Computed values

With BEEF-vdW, we obtain for CrV2CN2 (Fmmm) (+0.5% biaxial strain in the (001) plane) a calculated band gap of 0.0 eV.

Calculations on KO3Br (P2_1/m) (in the unit cell of KO3Cl) with AM05 yield a calculated band gap of 3.9 eV.

With rev-vdW-DF2, we obtain for Ca5PdAg4 (P4/mmm) (+1% axial strain in the [100] direction) a calculated band gap of 0.0 eV.

In experiments on TaRh (phase not stated), the band gap is 0 eV (a metal, no gap). With v2-sregTM, we obtain for TaRh (Pmma) a calculated band gap of 0.0 eV.